Simulation summary

Formula	Space group	Case	experiment	Theory	Remark	Result
Cs4Pb4I3Cl9	Pm	+3% biaxial strain in the (100) plane, other dimensions held	-	HSE06	doubtful	hole mass (harmonic mean over directions) 1.874 m_e
CaSeF	#12	-	-	AM05	-	hole mass (harmonic mean over directions) 2.606 m_e
Hf2Ni2AlAs	I-42d	+2% uniaxial strain along [001]	-	HSE06	doubtful	hole mass (harmonic mean over directions) 0.669 m_e
beta-acetonitrile (C2H3N)	#36	at 6 GPa	-	TASK	-	hole mass (harmonic mean over directions) 1.278 m_e
K2SI3Br3	#42	-	-	PBEsol+D3	doubtful	hole mass (harmonic mean over directions) 0.787 m_e
WMoS3Se	-	sheet, +1% uniaxial strain in its plane, at right angles to a shortest lattice vector	-	r2SCAN	-	hole mass (harmonic mean over directions) 2.540 m_e; energy relative to the unstrained cell 1.211 meV/atom; uniaxial stress, positive in tension 1.293 N/m
sodium palladium chloride (Na2PdCl6)	#148	-	-	r2SCAN+D3(BJ)	doubtful	hole mass (harmonic mean over directions) 1.414 m_e
cesium lithium yttrium iodide (Cs2LiYI6)	#225	uniaxially strained by -1% along [110]	-	MS-PBEl	doubtful	hole mass (harmonic mean over directions) 1.092 m_e
MgCdZn4S6	P3m1	-	-	PBEsol	-	hole mass (harmonic mean over directions) 0.586 m_e; shear modulus (Hill average) 26.00 GPa; Young's modulus (Hill average) 69.45 GPa; elastic constant C11 105.6 GPa; elastic constant C12 53.70 GPa
brookite TiO2	#61	-	TiO2 (anatase, I41/amd): hole mass 0.8 m_e	TASK	-	hole mass (harmonic mean over directions) 1.502 m_e; median energy of the optical transitions 6.415 eV
Cs3SO4H	#215	under uniaxial strain of +2% in the [111] direction, other dimensions fixed	-	TASK	-	hole mass (harmonic mean over directions) 0.728 m_e
zirconium sulfide (ZrS2)	#186	+1% isotropic strain within the (0001) plane	-	r2SCAN+rVV10	-	hole mass (harmonic mean over directions) 0.863 m_e; energy relative to the unstrained cell 2.246 meV/atom; mean in-plane stress, positive in tension 1.589 GPa
sodium chloride (NaCl)	#160	-	-	TASK	doubtful	hole mass (harmonic mean over directions) 3.096 m_e
Sb2STe2	#10	-	-	r2SCAN+D4	doubtful: the gap is so narrow that the bands may be inverted	hole mass (harmonic mean over directions) 0.200 m_e
hafnium zirconium titanium oxide (Hf2ZrTiO8)	#111	-0.5% isotropic strain within the (001) plane	-	r2SCAN	doubtful	hole mass (harmonic mean over directions) 2.496 m_e
SnC2N2Se2	#2	at 1 GPa	-	vdW-DF	doubtful	hole mass (harmonic mean over directions) 0.628 m_e
magnesium cadmium zinc oxide (MgCdZn2O4)	#121	-	-	PBEsol	-	hole mass (harmonic mean over directions) 0.531 m_e
Ba2ZrO2Se2	#139	-	-	r2SCAN	-	hole mass (harmonic mean over directions) 0.454 m_e; shear modulus (Hill average) 42.57 GPa; Young's modulus (Hill average) 106.1 GPa; elastic constant C11 156.6 GPa; elastic constant C12 85.91 GPa
BaSrHfS4	Cmmm	+0.5% biaxial strain in the (001) plane	-	HSE06	doubtful	hole mass (harmonic mean over directions) 0.828 m_e
potassium thallium indium chloride (KTlIn2Cl4)	#10	-	-	r2SCAN	doubtful	hole mass (harmonic mean over directions) 0.420 m_e
NaSbV4O12	#2	+2% isotropic strain within the (001) plane	-	PBEsol	doubtful	hole mass (harmonic mean over directions) 4.862 m_e
calcium zirconium oxide (Ca4Zr3O10)	#139	at 4 GPa	-	PBEsol	-	hole mass (harmonic mean over directions) 1.347 m_e
Zn2SnSiP4	#82	-	-	SCAN+rVV10	-	hole mass (harmonic mean over directions) 0.247 m_e
C6H4Br2S	#14	at 1.5 GPa	-	r2SCAN+D3(BJ)	-	hole mass (harmonic mean over directions) 1.936 m_e